With r2SCAN+rVV10, we obtain for the removal of one surface atom as SiF4(g) on (0001) face of β-Si3N4, starting from 6.0 F nm⁻² and 6.0 NH nm⁻², following replacement of 0.7 N nm⁻² at a ratio of 3 F per N (cell area 1.50 nm²) (remark: not checked against measurements; a rebuilt layer, which a real surface needn't reach; an upper bound) a minimum removal energy over the sites sampled, any ligands coming from the surface of 4.29 eV.
Calculations on the removal of one surface atom as AlF3(g) on AlN(10-10), starting from the clean surface, with 4.3 N per nm² each exchanged for 3 F (cell area 0.93 nm²) with HSE06//r2SCAN+rVV10 (remark: not checked against measurements; a rebuilt layer, which a real surface needn't reach; an upper bound) yield a minimum removal energy over the sites sampled, any ligands coming from the surface of 3.35 eV.
With r2SCAN+rVV10, we obtain for the removal of one surface atom as H2S(g) on monolayer MoS2 with 8.6 H per nm² adsorbed (cell area 1.40 nm²) (remark: not checked against measurements; a rebuilt layer, which a real surface needn't reach; an upper bound) a minimum removal energy over the sites sampled, any ligands coming from the surface of -0.40 eV.
With rev-vdW-DF2//r2SCAN+rVV10, we obtain for the removal of one surface atom as GeBr2(g) on initially bare Ge(100), with buckled dimers (p(2×2)), after adsorbing 3.1 Br per nm² (1.28 nm² cell) (remark: not checked against measurements; an upper bound) a minimum removal energy over the sites sampled, any ligands coming from the surface of 2.91 eV.